We ran LC-ωPBE-D3(BJ)/SMD//B3LYP-D4 on the aqueous cleavage of the Si-H bond of Si-H at a corner of a ten-atom cage cut from silicon and capped with H, as on a (111) face (a cluster model of silicon) by HF with H3O⁺ (3 further explicit waters, etchant at 1 mol/L, its parts already together, direct path with no adduct) (remark: this method missed its lab check) and found that its free energy of the pre-reaction complex with respect to the isolated reactants at 25 °C is 29.3 kJ mol⁻¹, its free energy change at 25 °C from the separate reactants to the transition state for Si-F bond making, Si-H bond breaking and H transfer is 152.0 kJ mol⁻¹ and its product-complex free energy at 25 °C, referenced to the free reactants is -27.1 kJ mol⁻¹. We ran r2SCAN+rVV10 with HSE06 band edges on iron at an interstitial site in trigonal tellurium (remark: an unsure finite-size correction; a lower state may be missing; spin-orbit coupling matters here, and is left out; less sure for a partly filled d or f shell; this method missed its lab check) and found that its (+/0) level relative to the valence band maximum is 0.59 eV and its (+/0) level's depth below the conduction band minimum is 0.03 eV. We ran r²SCAN on a Ga vacancy near the interface of Si3N4 on polar Al0.25Ga0.75N (3.2 Å into the Al0.25Ga0.75N from interface 1, the metal face, (0001), of Al0.25Ga0.75N against Si3N4, at a site bonded to 4 N, Fermi level at the VBM of Al0.25Ga0.75N, against α-Ga) (remark: one site in one model; not checked against measurements) and found that its E_f (q = 0) is 7.00 eV, its E_f (q = -1) is 8.12 eV, its E_f (q = -2) is 9.56 eV and its E_f (q = -3) is 11.46 eV. We ran r2SCAN+rVV10 on a shorted capacitor of polar (Pca21) Hf0.5Zr0.5O2 (001) between RuAl(110) electrodes (8 cation planes thick, ordered alloy, CsCl-type RuAl strained to fit the film, abrupt single-domain model, polarization counted from cubic fluorite, with 1/2 O removed and 1/2 N added for each outermost cation at its top interface, polarized toward the top interface) (remark: not checked against measurements) and found that its Φn(top interface) − Φn(stoichiometric top interface) is -0.02 eV. When the gas-phase addition Nb((CH3)3CN)(N(CH3)2)3 + HI → Nb((CH3)3CNH)(N(CH3)2)3I is calculated with PW6B95-D3(BJ)//ωB97X-D3(BJ) (remark: not checked against measurements), the enthalpy of reaction at 298 K is -125.8 kJ mol⁻¹. When the reaction Ti(CH3)Cl3(g) + 7/2 SiH3CH3(g) → TiSi2(s) + 3/2 SiCl2(g) + 3 H2(g) + 9/2 CH4(g) is calculated with RPBE//rev-vdW-DF2 (remark: this method missed its lab check, putting depositions too far uphill), the electronic contribution to the reaction energy is 0.00 eV, the Gibbs reaction energy at 200 °C, all gases at 1 bar each is -2.16 eV, the Gibbs reaction energy at 300 °C, all gases at 1 bar each is -2.62 eV and the Gibbs reaction energy at 400 °C, all gases at 1 bar each is -3.08 eV. We ran HISS on carbon substituting for oxygen in hexagonal lanthana (μ_tot(q = 0) = 2 μB, μ_tot(q = -1) = 1 μB) (remark: such values missed their lab check) and found that its relaxation energy in charge state 0, from the equilibrium geometry of charge state -1 is 0.78 eV, its Huang–Rhys factor on the q = 0 potential energy surface, starting from the q = -1 structure is 23, its effective phonon energy at charge 0, 0/-1 configuration coordinate is 26 meV, its relaxation energy in charge state -1, from the equilibrium geometry of charge state 0 is 0.79 eV, its Huang–Rhys factor on the q = -1 potential energy surface, starting from the q = 0 structure is 23 and its effective phonon energy at charge -1, 0/-1 configuration coordinate is 26 meV. We ran DD-RSH-CAM on beryllium substituting for zirconium in tetragonal zirconium dioxide and found that its highest stable charge state is 4 e and its lower limit of the stable charge states is -2 e. We ran HSE06 on In on Hf's site near the interface of amorphous HfO2 on amorphous InGa3Zn2O8 (1.8 Å into the amorphous HfO2 from interface 1, at a site bonded to 6 O) (remark: one site in one model; a metastable level; this method missed its lab check) and found that its ε(0/-1) − E_VBM, a-InGa3Zn2O8 is 1.44 eV, its E_CBM(a-InGa3Zn2O8) − ε(0/-1) is 1.42 eV, its ε(0/-1) − E_VBM, a-HfO2 is 0.89 eV and its E_CBM(a-HfO2) − ε(0/-1) is 4.66 eV. We ran r2SCAN + T-matrix and Boltzmann transport on manganese substituting for silicon in 3C-silicon carbide (neutral defect with 3 unpaired electrons, concentration 1 × 10²⁰ cm⁻³) (remark: this method missed its lab check; leaves out scattering by the defect's spin or reorientation; rough, as its electronic state depends on the k-points; rough, as an atom is too loosely held to be harmonic; sensitive to a small gap between the defect's levels) and found that its κL (300 K, defect mass perturbation only) is 327 W m-1 K-1 and its κ_lat at 300 K with the defect modeled as a pure force-constant perturbation is 94.9 W m-1 K-1. We ran r2SCAN+rVV10 on the reaction Sn-O + H2O → Sn-OH + H-O of one molecule with one Sn-O bond in amorphous ZnSnO3 network (one representative 2.03 Å bond, the attacked tin having 6 O neighbours and the leaving O having 1 Zn and 2 Sn neighbours at 106° and 128° from the bond, in the reacted configuration) (remark: a learned potential made the glass; other bonds change too; the molecule falls apart with no barrier; the attacked bond doesn't fully break) and found that its Bader effective charge of the Sn being attacked is 2.54 e, its QTAIM charge of the leaving O atom is -1.32 e, its Bader charge of the molecule-derived O is -1.27 e and its net Bader charge on the transferring H is 0.65 e. We ran LAK on r2SCAN geometries on an O atom (bonded to 2 Ga and 1 Zn; 2.97 Å from the defect) at an O vacancy holding one H (charge +1; as H on metal; the missing O was bonded to 2 Ga and 1 Zn; nearest metals Ga at 1.7 Å, Ga at 1.7 Å, Zn at 2.6 Å, Ga at 3.5 Å and Zn at 3.5 Å) in In-Ga-Zn oxide (amorphous, 2:3:1 metal atomic ratio) (remark: such values missed their lab check; a learned potential made the glass; includes a lasting rearrangement of the glass) and found that its electric quadrupole coupling constant C_Q of the O-17 nucleus is 4.88 MHz. We ran r²SCAN on an O atom (bonded to 2 Ga and 1 Zn; 2.53 Å from the defect) at interstitial H (charge +1; as a hydroxyl; nearest metals Zn at 2.4 Å, Ga at 2.5 Å, Ga at 2.5 Å, In at 2.7 Å and In at 2.8 Å) in In-Ga-Zn oxide (amorphous, 1:4:1 metal atomic ratio) (remark: not checked against measurements; a learned potential made the glass; without the cell's charged background, about 0.2 eV higher per unit of positive charge; with the core hole its sign may differ) and found that its O 1s binding energy shift in the initial-state approximation, relative to the O mean in the pristine film is -0.24 eV and its initial-state contribution to the O 1s binding energy shift, referenced to the same atom with no defect present is 0.18 eV. When Sc at the Mo(001)/TiN(001) coincidence interface (one solute per 0.79 nm² of interface, lattice-matched at 8:9 surface cells with a 45° twist, mismatch strain of -0.7% and -0.7% taken up by TiN) is calculated with r²SCAN (remark: not checked against measurements; an idealized interface, with no sites tried inside the TiN), the fracture-surface segregation energy of a solute from a substitutional site in bulk Mo to the TiN fracture surface, negative if bound is 1.59 eV. We ran harmonic transition-state theory on r2SCAN+rVV10//rev-vdW-DF2 on the reaction Al(CH3)2Cl* → Al(CH3)Cl* + CH3* on Al-terminated RuAl(100) precovered with 1.9 chd per nm² (1.61 nm² cell, chd: 1,3-cyclohexadiene) (remark: the same calculation in rev-vdW-DF2 missed its lab check on clean surfaces' barriers; may be too fast, as any rise to the separated fragments isn't counted) and found that its log10 kf(200 °C) in s⁻¹ is 1.5, its log10 kf(300 °C) in s⁻¹ is 3.6, its log10 kf(400 °C) in s⁻¹ is 5.1 and its log10 of the reactive uptake coefficient at 300 °C, excluding site blocking by the layer is 0.0. When an O vacancy in amorphous In-Ti oxide (In:Ti = 5:1) is calculated with r²SCAN (remark: a learned potential made the glass; not checked against measurements; the RPA puts such levels lower in energy; single trapped electrons weren't searched, and may be lower in hybrids; leaves out sites that trap nothing; some of its traps are shallow in r2SCAN, and may ionise in a larger cell), the spread (1σ) of the +2/0 defect transition level over sites is 0.36 eV, the std. dev. of ε(+2/0) across sites, each charge state taken after any hop to lower energy is 0.33 eV and the standard deviation across sites of the ε(+2/0) level, with the +2 and 0 states at the same site is 0.40 eV.